DFT results

Crystal & Symmetry & Functional & Result \\
\hline
GaAlTe3 & Cc & HSE & calculated energy band gap 1.71 eV \\
SnCdCu$_{2}$Po$_{4}$ & I-42m, tetragonal & r2SCAN+rVV10 & atomic volume 32.8 Å3/atom \\
HgAg$_{2}$GeSe$_{2}$S$_{2}$ & C2, monoclinic & G0W0 with spin-orbit coupling & calculated energy band gap 1.05 eV \\
LiZnGaSi3S3 & C2/m & r2SCAN+rVV10 & incompressibility 67 GPa \\
W$_{3}$KTe$_{3}$ & Pnma, orthorhombic & r2SCAN+rVV10 & net magnetic moment μ 0.00 μ_B/atom \\
Lu$_{2}$Ge$_{2}$O$_{7}$ & C2/m, monoclinic & HSE & calculated energy band gap 5.74 eV \\
ZnBeO2 & Pna21 & HSE & calculated minimum direct band gap 4.78 eV; density 4.90 g/cm^3; energy relative to the most stable decomposition products 35 meV/atom \\
VWNiPt3 & Pmmn & r²SCAN & G-modulus 121 GPa; Young's modulus of elasticity 315 GPa \\